We ran r2SCAN meta-GGA on tetragonal TiMoNi14 (No. 123) and found that its ⟨q_Bader⟩(Ti) is 1.46 e, its ⟨q_Bader⟩(Mo) is 0.76 e and its ⟨q_Bader⟩(Ni) is -0.16 e.